Simulation summary

[PBEsol on HSE06 geometries] monoclinic ZrO2 [P21/c, no. 14], (La_Zr + Ti_Zr) complex, charge 0, spin 1/2, about C1 symmetry, nucleus: Ti with 6 O at 1.85 to 2.14 Å, part of the defect, 2.89 Å from the atom with the most spin (remark: transition-metal guests' couplings missed their lab check; a lower, rearranged state exists): ⁴⁷Ti isotropic hyperfine coupling constant = 1.43 MHz, dipolar hyperfine constant T for ⁴⁷Ti (A∥ = a_iso + 2T) = -0.22 MHz
[DFT-HSE06] anatase TiO2 [I41/amd, no. 141], vanadium dopant on a Ti site, charge 0, spin 1/2, about Cs symmetry, nucleus: Ti with 6 O at 1.90 to 1.99 Å, 3.77 Å from the atom with the most spin, mean of 2 alike (remark: hardly checked against measurements for such a metal): ⁴⁷Ti isotropic hyperfine coupling constant = -0.66 MHz, dipolar hyperfine constant T for ⁴⁷Ti (A∥ = a_iso + 2T) = -0.24 MHz
[PBEsol on HSE06 geometries] tetragonal SrTiO3 [I4/mcm, no. 140], Pd_Ti defect, charge -2, spin 1, about Ci symmetry, nucleus: Ti with 6 O at 1.80 to 2.02 Å, 3.89 Å from the atom with the most spin, mean of 2 alike (remark: hardly checked against measurements for such a metal; much of the isotropic part may be the PAW potential's error; some of the distortion may be the host's own; the orbital term is left out, and may be large): ⁴⁷Ti isotropic hyperfine coupling constant = -3.67 MHz
[r²SCAN on HSE06 geometries] monoclinic HfO2 [P21/c, no. 14], (Ti_Hf + O_i) complex, charge +1, spin 1/2, about C1 symmetry, nucleus: Ti with 7 O at 1.88 to 2.28 Å, part of the defect, 2.96 Å from the atom with the most spin (remark: transition-metal guests' couplings missed their lab check; in a test radical the isotropic part was over 25% off the all-electron value): ⁴⁷Ti isotropic hyperfine coupling constant = 0.93 MHz, dipolar hyperfine constant T for ⁴⁷Ti (A∥ = a_iso + 2T) = 0.08 MHz
[DFT-HSE06] B1 MgO, (B_Mg + Ti_Mg) complex, charge +1, spin 1, about C1 symmetry, nucleus: Ti with 6 O at 2.08 to 2.25 Å, part of the defect and with the most spin (remark: transition-metal guests' couplings missed their lab check; much of the isotropic part may be the PAW potential's error; the orbital term is left out, and may be large): ⁴⁷Ti isotropic hyperfine coupling constant = 37.5 MHz